Calculated properties

r2SCAN meta-GGA gives Ge2 La1 Pd1 Rh1 [P4/nmm] a bulk modulus of 129 GPa.
r²SCAN+rVV10 shifted to the HSE06 gap predicts that Cl3 H2 Sc1 [P6₃/mmc] has a refractive index at long wavelengths of 1.70, an electronic permittivity of 2.90, a refractive index at 589 nm of 1.74, a birefringence at long wavelengths of 0.111, a birefringence at 589 nm of 0.121 and a Abbe number of 27.
r2SCAN meta-GGA gives Ac1 O6 Pu1 Zn1 [P312] a hole mass (in the ab plane) of 2.4 m_e and a hole mass (along c) of 2.9 m_e.
r2SCAN meta-GGA gives Ir2 Pd1 Zn6 [P3̄1m] a states at the Fermi level per eV per atom of its element (Ir 5d) of 0.53, a states at the Fermi level per eV per atom of its element (Pd 4d) of 0.12 and a states at the Fermi level per eV per atom of its element (Zn 3d) of 0.007.
r2SCAN meta-GGA gives ruthenium-99 Mössbauer spectra of B1 Ru1 Ti1 [Pbam] a mean isomer shift against Ru metal of -0.06 mm/s.
r2SCAN meta-GGA predicts that Cu1 Ga5 La1 [P4/mmm] has a reflectance (450 nm) of 69 %, a reflectance (550 nm) of 73 %, a reflectance (633 nm) of 72 % and a reflectance (650 nm) of 72 %.
r2SCAN meta-GGA predicts that Ba2 Ga1 In4 Sn3 [P4̄m2] (remark: elastically unstable) has an elastic constant (C11) of 46.4 GPa, an elastic constant (C12) of 54.3 GPa, an elastic constant (C13) of 24.8 GPa, an elastic constant (C33) of 68.7 GPa, an elastic constant (C44) of 20.4 GPa and an elastic constant (C66) of 12.2 GPa.
r2SCAN meta-GGA predicts that Ag2S [Ama2] has a nearest neighbours (Ag–S) of 2.40 Å.
r2SCAN meta-GGA gives Pd4 Zn5 Zr1 [P4/mmm] an interband ε2 (3 eV) of 8.7 and an interband ε2 (5 eV) of 6.6.
r²SCAN+rVV10 gives H1 I1 Rb2 [R3̄m] a mean electron mass of 0.50 electron masses.
r²SCAN+rVV10 gives Ca1 I1 Te1 Tl1 [R3m] an energy above hull of 34 meV/atom, a cohesive energy of 3.42 eV/atom, a density of 5.57 g/cm³ and a formation energy with spin-orbit coupling of -1.252 eV/atom.
r2SCAN meta-GGA gives Au5 Pd1 Zn8 [I4̄] an energy of formation of -0.19 eV per atom.
r2SCAN meta-GGA gives Cu1 Gd1 S1 Se2 Sn1 [Cmcm] an energy above hull of 66 meV/atom, a cohesive energy of 4.29 eV/atom, a density of 6.38 g/cm³ and a formation energy with spin-orbit coupling of -1.084 eV/atom.
r2SCAN meta-GGA predicts that Ag2 Mg1 [I4/mmm] has a resistivity times mean free path along worst axis of 9.44 ×10⁻¹⁶ Ω m².
r²SCAN+rVV10 shifted to the HSE06 gap gives C11H10CdN2O5 [P-1] a refractive index at long wavelengths of 1.76, an electronic permittivity of 3.09, a refractive index at 589 nm of 1.80, a birefringence at long wavelengths of 0.351, a birefringence at 589 nm of 0.391 and a Abbe number of 25.
r²SCAN+U predicts that Ba3 Np2 O7 [I4/mmm] has an energy of formation of -3.32 eV per atom.